HSE06 with spin-orbit coupling gives Ca2BaAs2 [P-3m1] a valley splitting of the valence edge in HSE06 of 0.000 meV and an excess of the least direct gap over the band gap with spin-orbit coupling in HSE06 of 0.20 eV.